Simulation summary

PBE predicts that Li2MnFeO4 [P2] (-1.5% biaxial strain in the (001) plane) has a magnetization M of 0.00 μB/atom. PBE predicts that Fe₂CoNi [P4/mmm] (-2.25% (001) biaxial strain, out-of-plane dimension fixed) has a magnetization M of 1.95 μB/atom. LDA predicts that a sheet of VHfS2Se2 (+1% biaxial strain in its plane) has a magnetization M of 0.17 μB/atom. HSE03 predicts that TiVO₄ [Pmn2₁] has a magnetization M of 0.17 μB/atom. LDA predicts that BiMn₂SbO₆ [R3] has a magnetization M of 0.80 μB/atom. PBE predicts that MnFeAs [P6̄2m] (+3% (101̄0) biaxial strain, out-of-plane dimension fixed) has a magnetization M of 1.52 μB/atom. PBEsol predicts that TiTa₈AlC₆ [P6̄m2] (biaxially strained by -1.2% in the (0001) plane) has a magnetization M of 0.03 μB/atom. r2SCAN predicts that CoPt₃AgCd₃ [P4mm] (lattice fixed to that of CoAu₃AgCd₃) has a magnetization M of 0.27 μB/atom. SCAN gives ScBi₂FeO₆ [R3] (uniaxially strained by -1.5% along [0001]) (remark: not the ground state) a magnetization M of 0.50 μB/atom. r2SCAN predicts that Rb₂ZnCuCl₆ [P3̄m1] has a magnetization M of 0.10 μB/atom. PBE+U gives Ni₂SeO₄ [P4₁22] a magnetization M of 0.00 μB/atom. optB88-vdW predicts that Fe₂GeC₄ [Fd3̄m] (lattice fixed to that of Fe₂GeO₄) has a magnetization M of 0.39 μB/atom.